DFT results

crystal & symmetry & system & expt. & theory & calculated energy band gap [eV] \\
\hline
calcium zinc oxide CaZn2O3 & Immm, no. 71 & lattice fixed to that of SrZn2O3 & - & HSEsol & 2.68 \\
Y-Pt-Al compound Y2Pt6Al & C2/m, no. 12 & - & - & LDA & 0.00 \\
C7H5F2NO & P2_1, no. 4 & pressure: 6 GPa & - & HSE06+D3(BJ) & 4.27 \\
Nb9AsO25 & P4/n, no. 85 & -3% uniaxial deformation along [110] & - & HSEsol & 3.70 \\
BaNa2GeSSe3 & P1, no. 1 & - & - & HSE & 2.72 \\
lithium strontium silver phosphide LiSr2AgP2 & P-6m2, no. 187 & lattice fixed to that of LiBa2AgP2 & - & r²SCAN & 0.50 \\
W2Fe3Si & P63/mmc & spins up-up-down & - & rMS-RPBEl & 0.00 \\
BaBi2Sc2O7 & R32 & - & - & HSE & 4.74 \\
ordered ZrSi0.5Ge0.5O4 & I-4m2, no. 119 & - & - & GGA-PBEsol & 4.68 \\
Cd3STe2 & Imm2 & -1% biaxial strain in the (001) plane & - & r²SCAN & 0.96 \\
magnesium lead sulfide Mg3Pb5S8 & R3m, no. 160 & - & - & HSE & 1.57 \\
cubic TiS2 & - & -2.4% strain along [001], no Poisson relaxation & unstrained TiS2 (C6 (CdI2 type), P-3m1): optical gap = 0.7 eV (298 K, near-stoichiometric, slightly Ti-rich) & ωB97X & 4.12 \\
CsBrCl6 & C2/m, no. 12 & - & - & HSE & 2.91 \\
CrAu3 & P63/mmc & spins up-down-up-down & - & r²SCAN & 0.00 \\
Ti-Ta-Mn compound Ti3TaMn4 & C2/m, no. 12 & - & - & HISS & 0.00 \\
Ru-Fe-Co-Ga compound RuFeCoGa & F-43m, no. 216 & - & - & HSE & 0.00 \\